Q: What does PBEsol on HSE06 geometries give for Ga_C in carbon (C) (Fd-3m, #227) (charge 0, spin 1/2, about C3v symmetry, nucleus: C with 4 C at 1.53 to 1.54 Å, 3.72 Å from the atom with the most spin, mean of 3 alike)?
A: The isotropic ¹³C hyperfine coupling constant is 2.60 MHz, the dipolar ¹³C hyperfine coupling constant T (A∥ = a_iso + 2T) is 1.38 MHz and the spin density integrated over the atom's Voronoi cell is 0.009 electrons.

Task: estimate the r²SCAN on HSE06 geometries result for Ti_Si-Be_Si in 4H-silicon carbide (P63mc, #186) (4H polytype, charge 0, spin 1, on the hexagonal site of Si and the quasi-cubic site of Si, about Cs symmetry, nucleus: C with 3 Si at 1.86 to 1.87 Å and 1 Be at 2.05 Å, with the most spin, mean of 2 alike) (remark: in a test radical the isotropic part was over 25% off the all-electron value).
Answer: isotropic ¹³C hyperfine coupling constant 39.3 MHz and dipolar ¹³C hyperfine coupling constant T (A∥ = a_iso + 2T) 18.4 MHz